Calculated properties

r²SCAN ΔSCF on r²SCAN+rVV10 geometries run on Ru(0001)-(2×2) with 0.25 ML of O in hcp sites, surface Ru atom (bonded to 9 Ru, and to C of the adsorbate; 1.2 Å below the adsorbate-free surface's top heavy atom) beside intact adsorbed (2,4-dimethylpentadienyl)(ethylcyclopentadienyl)ruthenium, 0.99 nm⁻² coverage (remark: its lab check passed, but had no case like this) finished: BE(Ru 3d5/2) relative to the Fermi edge with single-line experimental calibration = 279.58 eV, ΔBE(Ru 3d5/2) vs. the substrate peak = -0.41 eV, initial-state Ru 3d5/2 chemical shift referenced to the substrate signal = -0.37 eV, final-state (screening) contribution to the Ru 3d5/2 binding energy shift from the substrate line = -0.04 eV